First-principles data

At the LDA on r2SCAN+rVV10 geometries level, an orthorhombic (Pca2_1) ZrO2(001) ferroelectric capacitor with O-terminated RuO2(100) electrodes at zero bias (8 cation planes thick, rutile RuO2 strained to fit the film, abrupt single-domain model, polarization counted from cubic fluorite, polarized from bottom to top, with one O moved from the film's outermost layer into the electrode at the bottom interface, one per 80 Å², neutral cell) (remark: the same calculation in r2SCAN+rVV10 missed its lab check; an electrode reconstructed; an energy is sensitive to spin; includes a change in the film far from the defect; the film's middle turned into the tetragonal phase) shows an E(O moved into electrode) − E(O on its original site) of 4.82 eV.
At the r2SCAN+rVV10 level, ferroelectric orthorhombic (Pca2_1) ZrO2(001) sandwiched between short-circuited Co-terminated CoSi2(001) electrodes (8 cation planes thick, fluorite-type CoSi2 strained to fit the film, abrupt single-domain model, polarization counted from cubic fluorite, polarized from bottom to top, with one O moved from the film's outermost layer into the electrode at the top interface, one per 53 Å², neutral cell) (remark: this method missed its lab check) shows an E(O moved into electrode) − E(O on its original site) of 3.46 eV.
According to LDA on r2SCAN+rVV10 geometries, a shorted capacitor of polar (Pca21) ZrO2 (001) between RuAl(110) electrodes (8 cation planes thick, CsCl-type RuAl strained to fit the film, abrupt single-domain model, polarization counted from cubic fluorite, polarized from bottom to top, with one O moved from the film's outermost layer into the electrode at the top interface, one per 80 Å², neutral cell) (remark: the same calculation in r2SCAN+rVV10 missed its lab check; includes a change in the film far from the defect; includes a slide or shear of the stack) has an E(O moved into electrode) − E(O on its original site) of 1.69 eV.